Computed values

Sc4SbS2 (space group Cmcm) by r2SCAN meta-GGA -> ΔH<sub>f</sub> -1.58 eV atom⁻¹
Ba<sub>28</sub>In<sub>24</sub>OSe<sub>19</sub> (space group Cm) by r2SCAN+rVV10 -> ΔH<sub>f</sub> -1.56 eV atom⁻¹
Cs3K3Ba4Ta2O12 (space group F222) by r2SCAN+rVV10 -> V/N 18.6 Å³ per atom
NaTa11B4Bi2 (space group Pmmm) by r2SCAN meta-GGA -> energy relative to competing phases 70 meV atom⁻¹, total DOS at the Fermi energy 0.39 per eV per atom
tantalum iron silicide TaFeSi<sub>2</sub> (space group Pbam) by r2SCAN meta-GGA -> bulk elastic modulus 198 GPa
CdCu<sub>2</sub>Ge<sub>3</sub>S<sub>8</sub> (space group P2) by HSE06 hybrid DFT -> calculated band gap 2.03 eV
titanium phosphide Ti<sub>2</sub>P<sub>3</sub> (space group P6<sub>3</sub>/mmc), (0001) face, slab: large by BEEF-vdW, on RPBE's structures -> ΔE_CO* (BEEF-vdW) -0.29 eV
face-centered cubic Au by r2SCAN+rVV10 -> bulk elastic modulus 168 GPa [experiment: bulk modulus 167 GPa (fcc, 298 K)]
Ag<sub>2</sub>As<sub>4</sub>Cu<sub>2</sub>Na<sub>7</sub>Tl (space group Cm) by r2SCAN+rVV10 -> mass per unit volume 4.81 g/cc, energy relative to competing phases 34 meV atom⁻¹, cohesive energy 2.70 eV atom⁻¹
Ta3Au (space group P4/nmm), (001) surface, slab: large by r2SCAN meta-GGA -> adsorption energy E<sub>ads</sub> of H at the r2SCAN level -0.08 eV, ΔE<sub>ads</sub>(CH<sub>3</sub>) at the r²SCAN level 0.83 eV, r²SCAN adsorption energy difference ΔE_H − ΔE_CH<sub>3</sub> -0.91 eV
copper scandium oxide Cu<sub>2</sub>Sc<sub>2</sub>O<sub>5</sub> (space group Pna2<sub>1</sub>) by r2SCAN+U -> largest local moment 0.67 Bohr magnetons, saturation magnetization 0.00 T, min(E<sub>non</sub>-FM) − E<sub>FM</sub> -1 meV per magnetic atom
BiRh2Te3 (space group P21/m) by r2SCAN meta-GGA -> ΔH<sub>f</sub> -0.40 eV atom⁻¹
Au<sub>2</sub>Br<sub>6</sub>Te (space group R-3) by r2SCAN+rVV10 -> net spin moment 0.00 Bohr magnetons per atom
Au<sub>3</sub>Al<sub>8</sub> intermetallic (space group Cmmm), (021) face by r2SCAN meta-GGA -> work function Φ 4.42 eV
lithium chromium fluoride LiCrF<sub>6</sub> (space group P-1), (010) face by r2SCAN+U+rVV10 -> surface energy σ 0.16 J/m²
BiC<sub>2</sub>InZr<sub>3</sub> (space group P3m1) by r2SCAN meta-GGA -> mass per unit volume 7.95 g/cc, cohesive energy 6.02 eV atom⁻¹, total DOS at the Fermi energy 0.30 per eV per atom
protactinium germanide PaGe (space group Fm-3m), (100) face by r2SCAN meta-GGA -> work function Φ 3.67 eV
magnesium nickel molybdenum oxide Mg<sub>7</sub>NiMo<sub>16</sub>O<sub>32</sub> (space group Cmm2) by r2SCAN+U (remark: the magnetic order is undecided) -> largest local moment 1.75 Bohr magnetons, saturation magnetization 0.00 T
AgGe<sub>4</sub>Lu<sub>7</sub>O<sub>20</sub> (space group P1) by r2SCAN meta-GGA -> V/N 13.4 Å³ per atom
HgSc2F6 (space group Fd-3m, #227) by r2SCAN+rVV10 -> net spin moment 0.00 Bohr magnetons per atom
Ba<sub>3</sub>LaO<sub>12</sub>Ru<sub>2</sub>Ta<sub>2</sub> (space group P-4m2) by r2SCAN meta-GGA -> mass per unit volume 8.20 g/cc, cohesive energy 6.43 eV atom⁻¹, total DOS at the Fermi energy 0.286 per eV per atom
magnesium zinc beryllium sulfide MgZn<sub>2</sub>Be<sub>3</sub>S<sub>6</sub> (space group Pc) by r2SCAN meta-GGA -> CB to CB+1 separation ΔE at the CBM k-point 0.25 eV, minimum VB1–VB2 splitting over states near the VBM 0.00 eV, effective hole mass m<sub>h</sub>* along the direction of smallest mass 0.84 m_0, effective hole mass m<sub>h</sub>* along the direction of largest mass 1.73 m_0, magnitude of the exchange splitting of the valence band edge 0.00 eV, energy separation between the highest and second-highest valence bands at the VBM k-point 0.03 eV
LiScO2 (space group I41/amd) by HSE06 hybrid DFT -> calculated band gap 5.82 eV
copper scandium hafnium nitride CuScHf<sub>2</sub>N<sub>4</sub> (space group P-3m1) by HSE06 hybrid DFT -> calculated minimum direct band gap 2.23 eV, calculated band-gap energy (incl. SOC) 1.88 eV